DFT (PBEsol) gives the (010) surface of Ga (Cmce) (7.6 Å film) a surface formation energy of 0.93 J m⁻². As measured, Ga (Cmce) has a mean surface energy of 0.77 J/m² (293 K).